Li₂SiO₃ (lithium metasilicate) in Cmc2₁, ion: H, by: interstitial, directions: 1
functional: a search for hops corrected in HSE06 (with a learned potential, which alone relaxed some or all structures)
migration barrier for interstitial H along the easiest path, by HSE06: 0.34 eV

InFeZn₂O₅ in P6₃/mmc, ion: H, by: interstitial, directions: 1
functional: HSE06 (on a learned potential's structures, which DFT didn't relax again where its forces were small, with any size correction from that potential's own relaxations, and in HSE06's lattice)
migration barrier for interstitial H along the easiest path, by HSE06: 0.63 eV

HfSiO₄ (hafnium silicate) in I4₁/amd, ion: H, by: interstitial, directions: 1
functional: a search for hops corrected in HSE06 (with a learned potential, which alone relaxed some or all structures)
migration barrier for interstitial H along the easiest path, by HSE06: 0.39 eV

Fe₅Lu₃O₁₂ in Ia3̄d
functional: a search for hops corrected in HSE06 (with a learned potential, which alone relaxed some or all structures)
migration barrier for interstitial H along the easiest path, by HSE06: 0.47 eV